Calculated properties

## In2TaCl6 in I4/mmm
r²SCAN+rVV10 results
net magnetization: 0.0 Bohr magnetons per atom

## Pt₃RhLa₂P₄ in P4̄m2
r2SCAN results
net magnetization: 0.0 Bohr magnetons per atom

## Pu₄SrS₈ in C2/m
r²SCAN+rVV10 results
net magnetization: 1.4 Bohr magnetons per atom

## Mn₂Y₃Ge₇ in Cmmm
r2SCAN results
net magnetization: 0.0 Bohr magnetons per atom

## Sr4RhSb in C2/c
r2SCAN results
net magnetization: 0.0 Bohr magnetons per atom

## AgNi2VSe4 in P-42m
r2SCAN results
net magnetization: 0.0 Bohr magnetons per atom

## Co₅Fe in Cmmm
r2SCAN results
net magnetization: 2.0 Bohr magnetons per atom

## SnU₂Ba₃S₉ in P3̄m1
r²SCAN+rVV10 results
net magnetization: 0.0 Bohr magnetons per atom

## TcNaRbBr₆ in P3̄1c
r²SCAN+rVV10 results
net magnetization: 0.0 Bohr magnetons per atom

## EuLaLiSe₃ in C2/m
r²SCAN+rVV10 results
net magnetization: 0.0 Bohr magnetons per atom

## HfNbFe2 in P4/mmm
r2SCAN results
net magnetization: 0.0 Bohr magnetons per atom

## YFeAl3 in Pnma
r2SCAN results
net magnetization: 0.0 Bohr magnetons per atom

## MoTlBr₆ in P1̄
r²SCAN+U+rVV10 results
net magnetization: 0.0 Bohr magnetons per atom

## Na₃GdB₂O₆ in P2₁/c
r2SCAN results
net magnetization: 0.6 Bohr magnetons per atom

## Cu₂Sr₃O₄I₂ in I4/mmm
r²SCAN+U+rVV10 results
net magnetization: 0.0 Bohr magnetons per atom

## Cs3NpCl6 in C2/m
r²SCAN+U results
net magnetization: 0.4 Bohr magnetons per atom